Within DFT-LDA, Ti on the Sc site (TiSc) in Mg9LaSc2 (C2/m) (1 out of 6) is found to have a density of states within about 0.4 eV of the Fermi level of 0.848 states/eV per atom, a spin polarisation near the Fermi level of 3.67 %, a net spin moment of the cell of 2.975 μB and a largest spin moment on one atom of 2.053 μB.
Au2Ga2Sb (P63/mmc) was studied in DFT-LDA, where its density of states within about 0.4 eV of the Fermi level equals 0.363 states/eV per atom.
Within r²SCAN, a neutral C vacancy (VC) (site 3 of 3) in Ti3C2O (C2/m) (36-atom host supercell) is found to have a density of states within about 0.4 eV of the Fermi level of 0.377 states/eV per atom.
Within HSE, neutral antisite Ge on the C sublattice (GeC) (site 2 of 3) in Ge4Si5C3 (P3m1) (36-atom host supercell) is found to have a density of states within about 0.4 eV of the Fermi level of 0.112 states/eV per atom.
A neutral Pt interstitial in ScPtGe (Pnma) (24-atom cell) was studied in optB88-vdW, where its density of states within about 0.4 eV of the Fermi level equals 0.379 states/eV per atom.
Hf2Ti2Cr3N7 (R3m) was studied in BLYP, where its density of states within about 0.4 eV of the Fermi level equals 0.322 states/eV per atom, its spin polarisation near the Fermi level equals -31.57 % and its largest spin moment on one atom equals 2.194 μB.
Ga on the Sn site (GaSn) (site 1 of 2) in a sheet of Sn3Se4 (1 out of 12) was studied in SCAN+rVV10 (remark: doubtful: the cells may differ in a second way, such as a distortion that only some of them made, so their differences needn't come from the stated change), where its density of states within about 0.4 eV of the Fermi level equals 0.230 states/eV per atom.
TiWNiCu (P4mm) was studied in GGA-PBEsol (remark: doubtful: the average over energy may be far from the value at the Fermi level itself, and can even change the other way), where its density of states within about 0.4 eV of the Fermi level equals 0.928 states/eV per atom.